{"formula": "Pt(111)/w-AlN(0001)/Pt(111) capacitor in short circuit", "case": "8 cation planes thick, fcc Pt strained to fit the film, single domain, with 1/3 F added for each outermost cation at its top interface, polarized away from the top interface", "xc": "RPBE on r2SCAN+rVV10 geometries", "remark": "not checked against measurements; an interface reacted; an electrode reconstructed in the reference capacitor; includes any change in the interface's reconstruction", "energy change from the stoichiometric interface (relative to F2 at 0 K, uncorrected) [eV per F added]": -1.27}
{"formula": "(111)-oriented polar orthorhombic HfO2 (space group Pca2_1) between short-circuited (0001)-oriented ruthenium electrodes", "case": "6 cation planes thick, hcp Ru strained to fit the film, abrupt single-domain model, polarization counted from cubic fluorite, with 1/2 F added for each outermost cation at its top interface, polarized away from the top interface", "xc": "PBEsol with a finer k-mesh on r2SCAN+rVV10 geometries", "remark": "not checked against measurements; includes any change in the interface's reconstruction", "energy change from the stoichiometric interface (relative to F2 at 0 K, uncorrected) [eV per F added]": -2.96}